| Crystal | Space group | Functional | Result |
|---|---|---|---|
| AgAuZn4 | #12 | r²SCAN | plasma energy 7.97 eV; root mean square (RMS) electron velocity on the Fermi surface 13.1 ×10⁵ m/s; ρλ 10.7 ×10⁻¹⁶ Ω m²; minimum unscreened plasma frequency 6.72 eV; maximum plasma energy ħω_p 8.69 eV; ρλ product along the best axis 9.11 ×10⁻¹⁶ Ω m² |
| FeRh4Zn2Ge | P4/mmm | r²SCAN | Fe 3d projected DOS at the Fermi level (states/eV per Fe atom) 0.26; Rh 4d projected DOS at the Fermi level (states/eV per Rh atom) 0.18; Zn 3d projected DOS at the Fermi level (states/eV per Zn atom) 0.007; Ge 4s projected DOS at the Fermi level (states/eV per Ge atom) 0.022; Ge 4p projected DOS at the Fermi level (states/eV per Ge atom) 0.097 |